[r2SCAN] LaGeSbO6 (P312): electric field gradient Vzz at O = -7.71 ×10²¹ V/m², EFG asymmetry parameter η at the O site = 0.82, magnitude of CQ(O) = 4.77 MHz, position of the highest-frequency peak in the oxygen NQR spectrum = 1.30 MHz